Computed values

DFT (PBE) gives galena (PbS) in Fm-3m (+1.5% biaxial strain in the (001) plane) a lowest zone-center optical phonon frequency (negative if imaginary) of -46.88 1/cm. PET-MAD-S 1.6 (machine-learned potential) predicts that Cd6S4SeTe in P3m1, #156 has a Voigt–Reuss–Hill shear modulus of 15.37 GPa, a modulus of elasticity (Hill average) of 42.06 GPa, a second-order elastic constant C11 of 75.12 GPa, a second-order elastic constant C12 of 45.74 GPa, a second-order elastic constant C13 of 38.39 GPa and a second-order elastic constant C33 of 84.69 GPa. r2SCAN meta-GGA gives Co2ZrSi2 in I4/mmm, #139 a volume per atom of 13.4 Å³/atom. rSCAN predicts that Cd2Hg2Cl3I5 in Pmm2 has a calculated bandgap energy of 1.53 eV. DFT (PBEsol) predicts that MgZn4O5 in Imm2 has a volume per atom of 11.8 Å³/atom. r2SCAN meta-GGA gives Ta2O5 (tantalum pentoxide) in Pbam, #55 a relative energy E_rel (reference: Pmm2 structure) of 74.61 meV per atom. PET-OMat-S (machine-learned potential) predicts that MoNbCo6 in P-6m2 has a lowest zone-center optical phonon frequency (negative if imaginary) of 123.0 1/cm. DFT (PBE) gives Fe3Al2B in P4332, #212 a formation enthalpy of -0.24 eV per atom. PET-OMat-S (machine-learned potential) predicts that MgYAuIn in F-43m, #216 has a Voigt–Reuss–Hill shear modulus of 18.27 GPa, a modulus of elasticity (Hill average) of 50.15 GPa, a second-order elastic constant C11 of 79.55 GPa, a second-order elastic constant C12 of 58.50 GPa, a second-order elastic constant C44 of 26.43 GPa and a VRH Poisson's ratio of 0.372. SevenNet-l3i5 (machine-learned potential) gives TiVN2 in Pmm2, #25 a compression modulus of 283 GPa. PET-OMat-S (machine-learned potential) gives Mg3PAs in Pmm2, #25 (+3% (001) biaxial strain) a strain energy of 13.59 meV per atom and a mean in-plane stress σ_∥ (positive = tensile) of 2.983 GPa. DFT-LDA gives ReMn5Pt2 in P4/mmm, #123 (-3% (001) biaxial strain) a density of states N(E) averaged over approximately E_F ± 0.2 eV of 0.772 states/eV per atom, a spin polarization P close to the Fermi level of -9.55 % and a largest on-site spin moment of 2.619 μB.